{"compound": "La3Rh2B2N3", "space_group": "I4/mmm", "method": "DFT-r2SCAN", "density of electronic states at εF [per eV per atom]": 0.20}
{"compound": "AuCHf3", "space_group": "Cmcm, #63", "method": "DFT-r2SCAN", "E_f [eV/atom]": -0.77}
{"compound": "F6Hg2MoTl", "space_group": "Immm, #71", "method": "r2SCAN+U", "Mo spin moment magnitude (with SOC) [μB]": 0.54, "net spin magnetic moment including spin–orbit interaction [μB per formula unit]": 1.00}
{"compound": "Cs2MnP4O12", "space_group": "P21/c", "method": "r2SCAN+U", "mean Bader atomic volume of cesium [Å^3]": 35.4, "mean Bader atomic volume of manganese [Å^3]": 10.2, "mean Bader atomic volume of phosphorus [Å^3]": 3.0, "mean Bader atomic volume of oxygen [Å^3]": 16.8}
{"compound": "cryolite-type sodium yttrium chloride", "method": "r2SCAN+rVV10", "mean Bader atomic volume of sodium [Å^3]": 9.6, "mean Bader atomic volume of yttrium [Å^3]": 13.7, "mean Bader atomic volume of chlorine [Å^3]": 33.5}
{"compound": "Au2Si2Th", "space_group": "I4/mmm, #139", "method": "DFT-r2SCAN", "B0 [GPa]": 137}
{"compound": "BiCoS", "space_group": "P213, #198", "method": "DFT-r2SCAN", "pressure derivative of the band gap [meV/GPa]": -0.8, "calculated band gap volume deformation potential [eV]": 0.08, "calculated derivative of the smallest direct gap with respect to ln V [eV]": 0.15, "K [GPa]": 109}
{"compound": "CeScSi-type GdGeTi", "method": "DFT-r2SCAN", "imaginary part of the interband dielectric function at 0.5 eV": 21, "imaginary part of the interband dielectric function at 0.75 eV": 20, "imaginary part of the interband dielectric function at 1 eV": 20, "imaginary part of the interband dielectric function at 1.25 eV": 16, "imaginary part of the interband dielectric function at 1.5 eV": 18, "imaginary part of the interband dielectric function at 2 eV": 17}
{"compound": "CsNp2F8", "space_group": "C2/m", "method": "DFT-r2SCAN", "bandgap calculated with spin–orbit coupling (SOC) [eV]": 0.00}
{"compound": "Ga4IrPdSc2", "space_group": "Amm2, #38", "method": "DFT-r2SCAN", "Ga 4s orbital occupancy per atom": 1.1, "occupied Ga 4s band center relative to the Fermi level [eV]": -6.95, "Ga 4p orbital occupancy per atom": 2.3, "occupied Ga 4p band center relative to the Fermi level [eV]": -3.29}
{"compound": "Au2PdPt4", "space_group": "Cmmm, #65", "method": "DFT-r2SCAN", "mean Bader atomic volume of palladium [Å^3]": 13.8, "mean Bader atomic volume of platinum [Å^3]": 15.8, "mean Bader atomic volume of gold [Å^3]": 17.6}
{"compound": "AlK2P2S7", "space_group": "C2/m, #12", "method": "DFT-r2SCAN", "electronic band gap at the r2SCAN level without SOC [eV]": 2.55}